Simulation summary

Q: What does r2SCAN with a full core hole give for an O atom (of a hydroxyl; neighbours Ga at 2.02 Å (which has 5 O), Ga at 2.06 Å (5 O), Zn at 2.06 Å (5 O); H at 0.985 Å; 0.98 Å from the defect) at interstitial H (charge +1; as a hydroxyl; nearest metals Ga at 2.6 Å, Zn at 2.6 Å, Ga at 2.6 Å, Ga at 2.9 Å and Ga at 3.3 Å) in amorphous indium gallium zinc oxide with an atomic ratio of In:Ga:Zn = 2:3:1 (1 eV broadening, energies calibrated against the measured ZnO peak) (remark: not checked against measurements; a learned potential made the glass)?
A: The O K-edge absorption intensity at the top of peak 1 of 3 (as a cross section) is 1.37 Mb, the σ$_{peak}$ (O K-edge, 2nd of 3 peaks) is 0.82 Mb and the O K-edge XANES intensity at the top of peak 3 of 3 (as a cross section) is 0.46 Mb.